Computed values

When the Bi$_{\mathrm{Te}}$ defect (site 1 of 5) in Ge$_{8}$SSe$_{2}$Te$_{5}$ (P1, No. 1) (1 out of 10) is calculated with r2SCAN, the calculated E$_{LUMO}$ − E$_{HOMO}$ is 0.000 eV.

When the Ag-Zn compound AgZn$_{4}$ (I4/m, No. 87) is calculated with SevenNet-0 (machine-learned potential), the lowest optical phonon frequency at Γ (imaginary shown as negative) is 68.66 cm^-1.